Calculated properties

* PdZn5 (space group No. 59): DFT (r2SCAN) interband ε2 (3 eV) 9.4, interband ε2 (5 eV) 5.9
* C9H18ClN (space group No. 4): r2SCAN+rVV10 shifted to the HSE06 gap refractive index at long wavelengths 1.62, electronic permittivity 2.62, refractive index at 589 nm 1.63, birefringence at long wavelengths 0.013, birefringence at 589 nm 0.013, Abbe number 61